First-principles data

formula; space group; method; cell volume per atom [Å³ per atom]
PdAs₂O₆ (palladium metaarsenate); P3̄1m, no. 162; r²SCAN; 11